Simulation summary

According to MACE-MPA-0 (machine-learned potential), Sr₂CdSb₂ (No. 36) has a bulk modulus of 27 GPa.